Relaxed structures from a DFT study of a free-standing (210) film of 8 cation layers cut from antipolar orthorhombic (Pbca) ZrO2; indexed on a 10.1 × 5.3 × 5.1 Å cell, with 6 H2O taken up on each face per 74 Å² cell

They can include metastable forms, forms that only their symmetry keeps from distorting, and reference structures, such as a clean host or a free molecule. Many lattices were held, and may come from another functional. Learned potentials proposed many of the starting structures, and made any amorphous part.

A film (24 H, 76 O and 32 Zr atoms), relaxed in r2SCAN+rVV10:
132
Lattice="5.0853 0 0 0 14.5656 0 0 0 31.8" pbc="T T F"
H 2.302 6.146 7.001
H 0.244 13.426 7.003
H 2.178 1.905 7.104
H 0.365 9.19 7.107
O 1.654 1.313 7.65
H 0.362 7.034 7.557
H 2.183 14.314 7.557
H 4.23 5.974 7.716
O 0.164 6.053 7.657
O 0.888 8.598 7.652
O 2.382 13.333 7.657
H 3.401 13.254 7.717
O 2.734 5.994 7.847
O 4.897 13.275 7.849
H 4.418 0.324 8.549
H 4.363 3.639 8.456
H 3.213 7.608 8.55
H 3.271 10.922 8.462
O 5.071 3.71 9.11
O 2.561 10.993 9.113
O 4.396 1 9.255
O 3.235 8.285 9.256
O 2.48 3.556 9.425
Zr 1.39 5.395 9.397
O 0.066 10.839 9.428
Zr 1.156 12.677 9.399
Zr 1.308 1.872 9.616
Zr 1.238 9.156 9.618
O 0.679 7.22 10.125
O 1.868 14.502 10.125
O 3.199 5.745 10.48
O 4.432 13.027 10.482
Zr 3.816 3.77 11.041
Zr 3.816 11.053 11.046
Zr 3.787 0.251 11.198
Zr 3.845 7.534 11.198
O 0.002 2.004 11.393
O 2.557 2.034 11.414
O 0.641 4.766 11.352
O 2.544 9.288 11.395
O 5.074 9.318 11.416
O 1.903 12.048 11.356
O 2.53 7.156 12.842
O 0.016 14.438 12.842
O 3.183 4.373 12.877
O 5.073 7.05 12.931
O 4.448 11.657 12.882
O 2.559 14.33 12.932
Zr 1.289 1.602 13.098
Zr 1.258 8.887 13.101
Zr 1.275 5.363 13.213
Zr 1.271 12.644 13.216
O 0.642 3.42 13.776
O 1.906 10.705 13.783
O 3.197 1.91 14.134
O 4.439 9.197 14.138
Zr 3.796 7.24 14.683
Zr 3.836 14.521 14.682
Zr 3.829 3.733 14.816
Zr 3.803 11.015 14.827
O 0.66 0.961 15.034
O 0.012 5.551 14.987
O 1.892 8.251 15.035
O 2.536 12.835 14.995
O 2.55 5.469 15.06
O 5.082 12.749 15.065
O 3.202 0.568 16.529
O 2.536 3.344 16.484
O 4.434 7.854 16.523
O 0.006 10.633 16.502
O 5.081 3.258 16.559
O 2.554 10.551 16.572
Zr 1.263 5.086 16.737
Zr 1.285 12.363 16.738
Zr 1.295 1.567 16.876
Zr 1.252 8.862 16.879
O 1.896 6.906 17.42
O 0.651 14.183 17.425
O 4.451 5.399 17.76
O 3.177 12.68 17.791
Zr 3.812 3.448 18.309
Zr 3.817 10.738 18.357
Zr 3.8 7.214 18.458
Zr 3.831 14.492 18.467
O 0.017 1.758 18.628
O 2.53 9.052 18.627
O 2.559 1.66 18.723
O 1.924 4.447 18.68
O 5.072 8.944 18.719
O 0.639 11.729 18.687
O 4.494 4.027 20.141
O 2.534 6.794 20.142
O 0.017 14.067 20.146
O 0 6.811 20.16
O 3.179 11.334 20.212
O 2.554 14.112 20.196
Zr 1.233 1.273 20.359
Zr 1.303 8.57 20.366
Zr 1.266 5.079 20.517
Zr 1.275 12.33 20.525
O 1.879 3.067 21.112
O 0.656 10.358 21.084
O 3.22 8.88 21.441
O 4.466 1.589 21.492
Zr 3.69 3.449 22.036
Zr 3.781 6.937 21.961
Zr 3.857 14.225 21.981
O 2.607 5.255 22.102
O 5.016 12.539 22.131
Zr 3.932 10.694 22.177
O 1.835 0.517 22.313
O 0.686 7.819 22.297
O 0.015 5.08 22.402
O 2.527 12.376 22.47
H 0.686 8.474 23.021
H 1.549 0.91 23.144
H 1.808 12.432 23.114
H 0.585 4.983 23.212
O 0.192 10.113 23.725
O 4.177 0.177 23.933
O 3.392 7.474 23.905
O 2.709 10.03 23.92
H 1.691 10.117 23.862
O 3.623 2.893 23.977
H 2.897 9.046 24.022
H 3.809 1.954 24.195
H 2.882 6.868 24.451
H 1.974 3.715 24.567
H 4.848 9.957 24.572
H 4.343 14.127 24.649
O 1.176 4.272 24.657
H 0.427 3.674 24.799
